DFT results

PdLaSi (#194) by r2SCAN meta-GGA => NN Pd–Si separation 2.45 Å, NN La–Pd separation 3.27 Å